Calculated properties

otherwise H-covered Si(001)-2×1 with rebonded SB steps, reaction SiH4(g) → SiH3* + H* (dissociative adsorption; SiH3 goes to the Ge atom and H to the Si atom) at two neighbouring rebonded atoms at a step's foot (bare Si and bare Ge), 4.73 nm² cell | rev-vdW-DF2//r2SCAN+rVV10 (remark: r2SCAN+rVV10 missed its lab check on barriers) | activation energy with respect to the adsorbed reactant: 0.13 eV | transition-state energy relative to the separated reactants: -0.38 eV | reverse activation energy: 1.82 eV
β-N4Si3, point defect Ta(i), charge -2, spin 1/2, about C1 symmetry, nucleus: Si with 4 N at 1.78 to 1.83 Å, 2.58 Å from the atom with the most spin | HSE06 hybrid DFT (remark: a lower, rearranged state exists; the isotropic part lacks core polarization) | isotropic HFCC of ²⁹Si: 15.6 MHz | ²⁹Si anisotropic HFCC A_aniso (A∥ = A_iso + 2A_aniso): -0.67 MHz
the gas-phase dissociation ReO3Me → ReO2Me + O | r2SCAN-D4//ωB97X-D3(BJ) (remark: not checked against measurements) | BDE at 0 K: 6.93 eV
an isolated pair of neutral Co and Cd atoms, lowest electronic state found, head-on collision, by centre-of-mass energy | scalar-relativistic r2SCAN (remark: not checked against measurements; r2SCAN's free Co atom has a configuration that isn't the lowest in CCSD(T)) | turning-point distance for a collision energy of 1 eV: 1.988 angstrom | turning-point distance for a collision energy of 3 eV: 1.840 angstrom | turning-point distance for a collision energy of 10 eV: 1.611 angstrom | turning-point distance for a collision energy of 30 eV: 1.365 angstrom | turning-point distance for a collision energy of 100 eV: 1.085 angstrom